compound; space group; system; functional; remark; net magnetization [μB/atom]; lab value
strontium vanadium oxide (Sr2V2O5); Pmmm; -; PBEsol; -; 0.08; -
Fe-Pt-Ag-Ga compound FePt4AgGa2; P4/mmm; -; r2SCAN; not the ground state; 0.46; -
Heusler TaCo2Al; -; (110) biaxial strain, ε = +2%; OFR2; -; 0.50; unstrained TaCo2Al (L2_1, Fm-3m): saturation moment per atom 0.375 μB
MnTiCl6; R-3; +3.38% shear strain between [11-20] and [0001]; MS2; -; 0.62; -
YTiH6; Fm-3m; -; SCAN+rVV10; -; 0.12; -
cobalt iridium aluminum germanide (Co3Ir3Al5Ge); Cmm2; -; OFR2; -; 0.15; -
SrNi3O4; P4/mmm; -; r2SCAN; -; 0.30; -
strontium copper oxide (SrCuO2); Cmcm; uniaxial [010] strain of +1%; HISS; -; 0.25; -
cadmium chromium telluride (CdCr2Te4); Fd-3m; -; PBEsol; -; 0.85; -
DyGaH4F2; I4/mmm; -; B3PW91; -; 0.62; -
Sc2HfTiRu2Co2; P4mm; +2.25% shear strain between [001] and [110]; PBEsol; -; 0.00; -
CrWTiHf2N5; Imm2; -; HSE06; doubtful: the k-mesh, or the interpolation on it, may be too coarse; 0.13; -
Sr3NiN2O; P4/mmm; (001) biaxial strain, ε = +0.75%; r2SCAN; -; 0.00; -
full-Heusler ZrCo2Ga; Fm-3m; +2% biaxial strain in the (001) plane, other dimensions held; r2SCAN; -; 0.27; -
Mn-Pt-Zn compound MnPtZn2; I4/mmm; at a pressure of 3 GPa; r2SCAN; -; 0.96; -
L12 FePd3; -; -; HISS; doubtful: the run may have ended in a false, metastable or unconverged electronic or spin state; 1.17; saturation moment per atom 1.06 μB (Cu3Au type, 300 K)